Simulation summary

Crystal  Symmetry  Case  Theory  Remark  Result
monoclinic hafnium oxide  -  pair made of a Zr atom occupying a Hf lattice site and a N atom occupying an O lattice site (ZrHf–NO), charge +2, spin 1/2, on the O site with 3 Hf at a mean 2.08 Å, about C1 symmetry, nucleus: Hf with 6 O at 2.05 to 2.23 Å and 1 N at 2.24 Å, 2.24 Å from the atom with the most spin  r2SCAN on HSE06 geometries  -  local spin population from Voronoi analysis -0.006 electrons
gallium arsenide  -  Au atom occupying a Ga lattice site (AuGa), charge 0, spin 1, about C3v symmetry, nucleus: As with 3 Ga at 2.43 to 2.46 Å and 1 Au at 2.53 Å, 2.53 Å from the atom with the most spin, mean of 3 alike  PBEsol on HSE06 geometries  the ground state is unsure; sensitive to the k-mesh  local spin population from Voronoi analysis 0.195 electrons
cubic yttrium oxide  -  pair made of a Zr atom occupying an Y lattice site and a F atom occupying an O lattice site (ZrY–FO), charge -1, spin 1/2, on the Y site with 6 O at a mean 2.28 Å, about C1 symmetry, nucleus: F with 3 Y at 2.27 to 2.38 Å, part of the defect, 2.31 Å from the atom with the most spin  r2SCAN on HSE06 geometries  -  local spin population from Voronoi analysis 0.004 electrons
silicon  -  pair made of Te at a substitutional site and B at a substitutional site (TeSi–BSi), charge 0, spin 1/2, about Cs symmetry, nucleus: Si with 3 Si at 2.33 to 2.34 Å and 1 Te at 2.66 Å, with the most spin, mean of 2 alike  HSE06  the cell is far too small for this state; sensitive to the k-mesh  local spin population from Voronoi analysis 0.083 electrons; integrated s spin density inside the atomic PAW sphere 0.002 electrons; N_p↑ − N_p↓ in the atom's PAW sphere 0.026 electrons; d-projected spin magnetization within the atom's PAW sphere 0.001 electrons
4H-silicon carbide  P6_3mc, No. 186  pair made of the C self-interstitial and a Ti atom occupying a Si lattice site (C_i–Ti_Si), 4H polytype, charge +1, spin 1/2, on the quasi-cubic site of Si, about Cs symmetry, nucleus: C with 4 Si at 1.87 to 1.89 Å, 3.05 Å from the atom with the most spin, mean of 2 alike  r2SCAN on HSE06 geometries  this charge is never the stable one  local spin population from Voronoi analysis 0.018 electrons
zinc blende SiGe  -  Ni atom occupying a Si lattice site (NiSi), an ordered alloy, charge -1, spin 1/2, about Cs symmetry, nucleus: Si with 4 Ge at 2.40 to 2.43 Å, 3.71 Å from the atom with the most spin, mean of 2 alike  PBEsol on HSE06 geometries  not the lowest state that a search found; not HSE06's ground state  local spin population from Voronoi analysis 0.016 electrons
beta-Si3N4  P63/m  Ir on Si's site, charge -2, spin 1/2, about C1 symmetry, nucleus: Si with 4 N at 1.63 to 1.77 Å, 3.04 Å from the atom with the most spin  PBEsol on HSE06 geometries  the ground state is unsure  local spin population from Voronoi analysis 0.004 electrons
corundum (alumina)  -  Ta atom occupying an Al lattice site (TaAl), charge 0, spin 1, about C3 symmetry, nucleus: Al with 6 O at 1.84 to 1.98 Å, 3.57 Å from the atom with the most spin, mean of 3 alike  HSE06  -  local spin population from Voronoi analysis 0.004 electrons; integrated s spin density inside the atomic PAW sphere 0.002 electrons; N_p↑ − N_p↓ in the atom's PAW sphere 0.002 electrons; d-projected spin magnetization within the atom's PAW sphere 0.001 electrons
gallium nitride  -  pair made of a Fe atom occupying a Ga lattice site and a F atom occupying a N lattice site (FeGa–FN), charge +1, spin 2, about Cs symmetry, nucleus: Fe with 3 N at 1.94 to 1.95 Å, part of the defect and with the most spin  PBEsol on HSE06 geometries  -  local spin population from Voronoi analysis 3.457 electrons
tetragonal rutile tin dioxide  -  Rh atom occupying a Sn lattice site (RhSn), charge 0, spin 1/2, about D2h symmetry, nucleus: Sn with 6 O at 2.06 to 2.07 Å, 3.18 Å from the atom with the most spin, mean of 2 alike  HSE06  -  local spin population from Voronoi analysis -0.001 electrons; integrated s spin density inside the atomic PAW sphere -0.001 electrons; N_p↑ − N_p↓ in the atom's PAW sphere -0.001 electrons
sinoite (disilicon dinitride oxide)  -  pair made of an O antisite on the N site and a B atom occupying a Si lattice site (ON–BSi), charge -1, spin 1/2, about C1 symmetry, nucleus: Si with 1 O at 1.64 Å, 3 N at 1.71 to 1.78 Å and 1 B at 2.27 Å, 2.27 Å from the atom with the most spin  DD-PBE0 on HSE06 geometries  this charge is never the stable one  local spin population from Voronoi analysis 0.113 electrons
HfZrO4  Pc  S on O's site, polar orthorhombic phase, Hf and Zr in alternate (001) planes, charge -1, spin 1/2, on the O site with 1 Hf and 2 Zr at a mean 2.11 Å, about C1 symmetry, nucleus: Zr with 6 O at 2.10 to 2.38 Å and 1 S at 2.37 Å, with the most spin  HSE06  -  local spin population from Voronoi analysis 0.391 electrons; integrated s spin density inside the atomic PAW sphere 0.030 electrons; d-projected spin magnetization within the atom's PAW sphere 0.290 electrons; f-orbital spin population in the atom's PAW sphere 0.001 electrons
germanium  -  P–vacancy pair (VGe–PGe), at the measured lattice, charge 0, spin 1/2, about Cs symmetry, nucleus: Ge with 4 Ge at 2.44 to 2.48 Å, 2.48 Å from the atom with the most spin, mean of 2 alike  PBEsol on HSE06 geometries  probably depends on the cell's size; sensitive to the k-mesh  local spin population from Voronoi analysis 0.038 electrons
gallium phosphide  -  pair made of an O atom occupying a P lattice site and a N atom occupying a P lattice site (OP–NP), charge 0, spin 1/2, about Cs symmetry, nucleus: P with 4 Ga at 2.36 Å, 6.02 Å from the atom with the most spin, mean of 2 alike  r2SCAN on HSE06 geometries  -  local spin population from Voronoi analysis 0.016 electrons
hafnon (hafnium silicate)  -  pair made of a Ti atom occupying a Hf lattice site and a N atom occupying an O lattice site (TiHf–NO), charge 0, spin 1/2, about Cs symmetry, nucleus: Hf with 7 O at 2.10 to 2.28 Å and 1 N at 2.31 Å, 2.31 Å from the atom with the most spin  DD-PBE0 on HSE06 geometries  -  local spin population from Voronoi analysis -0.009 electrons
monoclinic gallium oxide  -  pair made of a Zn atom occupying a Ga lattice site and a Si atom occupying a Ga lattice site (ZnGa–SiGa), charge +1, spin 1/2, on the Ga site with 4 O at a mean 1.84 Å and the Ga site with 4 O at a mean 1.84 Å, about C1 symmetry, nucleus: Ga with 4 O at 1.82 to 1.87 Å, 3.25 Å from the atom with the most spin  PBEsol on HSE06 geometries  -  local spin population from Voronoi analysis -0.001 electrons
alpha-quartz silica  P3_221, No. 154  Re atom occupying a Si lattice site (ReSi), charge +1, spin 1, about C2 symmetry, nucleus: Si with 4 O at 1.60 to 1.66 Å, 3.21 Å from the atom with the most spin, mean of 2 alike  HSE06  -  local spin population from Voronoi analysis 0.009 electrons; integrated s spin density inside the atomic PAW sphere 0.002 electrons; N_p↑ − N_p↓ in the atom's PAW sphere 0.004 electrons; d-projected spin magnetization within the atom's PAW sphere 0.003 electrons
aluminum nitride  -  pair made of a Zr atom occupying an Al lattice site and a S atom occupying a N lattice site (ZrAl–SN), charge +1, spin 1/2, about Cs symmetry, nucleus: Al with 4 N at 1.86 to 1.90 Å, 3.23 Å from the atom with the most spin, mean of 2 alike  DD-PBE0 on HSE06 geometries  -  local spin population from Voronoi analysis 0.006 electrons
IGZO  P2/m, No. 10  F in an interstitial position (F_i), Ga and Zn ordered in rows, charge +2, spin 3/2, about Cs symmetry, nucleus: In with 6 O at 2.14 to 2.25 Å, 7.38 Å from the atom with the most spin, mean of 2 alike  r2SCAN on HSE06 geometries  -  local spin population from Voronoi analysis -0.001 electrons
indium phosphide  -  pair made of a P-site vacancy and a N atom occupying a P lattice site (VP–NP), charge 0, spin 1/2, about C1 symmetry, nucleus: In with 4 P at 2.56 to 2.57 Å, 4.27 Å from the atom with the most spin  r2SCAN on HSE06 geometries  this charge is never the stable one  local spin population from Voronoi analysis 0.013 electrons
rutile GeO2  P42/mnm  Ag on Ge's site, charge -1, spin 1, about D2h symmetry, nucleus: Ag with 6 O at 2.04 to 2.06 Å, part of the defect and with the most spin  PBEsol on HSE06 geometries  -  local spin population from Voronoi analysis 0.841 electrons
zircon (ZrSiO4)  -  pair made of an O-site vacancy and a F atom occupying an O lattice site (VO–FO), charge 0, spin 1/2, about Cs symmetry, nucleus: O with 1 Si at 1.63 Å and 2 Zr at 2.14 to 2.26 Å, 3.05 Å from the atom with the most spin, mean of 2 alike  r2SCAN on HSE06 geometries  this charge is never the stable one  local spin population from Voronoi analysis 0.048 electrons
cubic boron nitride  -  copper at the boron position, charge -1, spin 1/2, about Cs symmetry, nucleus: Cu with 4 N at 1.81 to 1.82 Å, part of the defect and with the most spin  PBEsol on HSE06 geometries  -  local spin population from Voronoi analysis 0.441 electrons
hexagonal lanthanum oxide  P-3m1, No. 164  pair made of a Ge atom occupying a La lattice site and a F atom occupying an O lattice site (GeLa–FO), charge +1, spin 1/2, on the O site with 6 La at a mean 2.73 Å, about Cs symmetry, nucleus: La with 7 O at 2.34 to 2.69 Å, 3.47 Å from the atom with the most spin, mean of 2 alike  DD-PBE0 on HSE06 geometries  this charge is never the stable one  local spin population from Voronoi analysis 0.005 electrons